DFT (PBEsol) predicts that a neutral iron self-interstitial in FeSb4 [C222_1, #20] (30-atom cell, Fe-rich) has a formation energy E_f of 1.04 eV.

r2SCAN+rVV10 gives Ti5Si [Cmmm, #65] a formation energy per atom of -0.30 eV atom⁻¹.

SevenNet-0 (machine-learned potential) predicts that substitutional chromium on the titanium site in cubic Laves phase Co2Ti (1 in 8) has a substitutional energy of 1.22 eV.

SOGGA gives Pd2SnTe3Se3 [Cm] a density of states N(E) averaged over approximately E_F ± 0.4 eV of 0.468 states/eV per atom.

SOGGA gives neutral antisite zinc on the barium sublattice in cubic double perovskite UZnBa2O6 (30-atom cell, from the pure elements) (remark: doubtful: it includes the strain energy of another functional's geometry) a formation energy E_f of 4.91 eV.

DFT (PBEsol) predicts that Zn3S2Te [P6_3mc, #186] has a computed lowest direct bandgap of 0.235 eV.

HSEsol gives neutral interstitial nitrogen in Sc4GeSe3 [I4/mmm, #139] (32-atom cell) a density of states N(E) averaged over approximately E_F ± 0.4 eV of 0.288 states/eV per atom.

vdW-DF3-opt1 gives a sheet of Hf4TiSSe9 [Cm] (2 layers) (remark: doubtful: differences from other cells or methods may come from unequal k-meshes, smearings or other settings) a cleavage energy of 0.34 J/m².

r2SCAN meta-GGA gives substitutional bismuth on the manganese site in AlCo2Mn [Fm-3m, #225] (1 in 8) a density of states N(E) averaged over approximately E_F ± 0.4 eV of 0.674 states/eV per atom, a spin polarization around the Fermi energy of 18.43 %, a total spin magnetic moment of the cell of 31.74 μ_B and a maximum site-projected spin moment of 3.094 μ_B.

DFT-LDA predicts that Zn6NiMn [P4/mmm, #123] has a magnetic moment of 0.34 μB per atom.

r2SCAN meta-GGA gives substitutional cobalt on the iron site in filled skutterudite Fe4EuP12 (1 in 8) (remark: doubtful: it includes the strain energy of another functional's geometry) a substitutional energy of -0.85 eV.

DFT (PBEsol) predicts that a neutral Mn-on-Ir antisite in HfMnIr2 [Fm-3m] (32-atom cell) has a density of states N(E) averaged over approximately E_F ± 0.4 eV of 0.507 states/eV per atom, a spin polarization around the Fermi energy of 46.82 %, a total spin magnetic moment of the cell of 38.36 μ_B and a maximum site-projected spin moment of 3.854 μ_B.

r2SCAN meta-GGA gives a neutral P vacancy (site 1 of 2) in In3PAsSb [P-4m2] (24-atom cell) (remark: doubtful) a total spin magnetic moment of the cell of 0.333 μ_B and a maximum site-projected spin moment of 0.029 μ_B.

DFT-LDA gives a slab model of the (100) surface of Ni8Nb (about 11 Å thick ({110} on the underlying cubic axes), with Pd for the outermost Ni) a density of states N(E) averaged over approximately E_F ± 0.2 eV of 1.443 states/eV per atom.

r2SCAN meta-GGA gives the (100) surface of HfNiGe2 [Pmn21] (5.8 Å film) a density of states N(E) averaged over approximately E_F ± 0.2 eV of 0.468 states/eV per atom.

TM predicts that a neutral antimony vacancy (site 5 of 5) in Ga5InAsSb5 [P3m1, #156] (36-atom cell) (remark: doubtful: the moment doesn't fit the electron count, so bands are partly filled on this k-mesh) has a total spin magnetic moment of the cell of 0.556 μ_B and a maximum site-projected spin moment of 0.058 μ_B.

PET-OMAD-S (machine-learned potential) predicts that Ag2Ca3 [P4/mbm, #127] has a V/N of 27.6 Å^3/atom.

HSE12 predicts that Ag2Rb2GeS4 [C2/c, #15] has a computed largest eigenvalue gap in the neighborhood of the Fermi level of 3.453 eV and a computed gap between the highest occupied and lowest unoccupied levels of 3.453 eV.

DFT (PBEsol) gives the (001) face of PdCs2H2 [Pnnm, #58] (13.6 Å film) a computed lowest direct bandgap of 1.813 eV.

HSE06+BSE gives the (001) face of Ca2AsH [P4/nmm, #129] (8.1 Å film) a binding energy E_b of the lowest-energy direct exciton of 0.505 eV and an energy of the lowest optically active exciton of 1.591 eV.

HISS predicts that substitutional platinum on the silicon site in γ-Nb5Si3 (16.7% Pt) has a density of states N(E) averaged over approximately E_F ± 0.4 eV of 0.403 states/eV per atom.

DFT-LDA gives neutral antisite zinc on the gallium sublattice in AlGa3Zn2O8 [R-3m, #166] (28-atom cell) a total spin magnetic moment of the cell of 1 μ_B and a maximum site-projected spin moment of 0.147 μ_B.

DFT (PBEsol) gives substitutional antimony on the selenium site (next to 4 Hg) in Hg3MgSe2Te2 [Pmm2, #25] (1 in 8) a substitutional energy of 1.09 eV.

DFT-LDA predicts that the (110) face of Rh2NbCa [P4/mmm, #123] (11.1 Å film) (remark: doubtful: it includes the strain energy of another functional's geometry) has a surface energy σ of 1.60 J/m².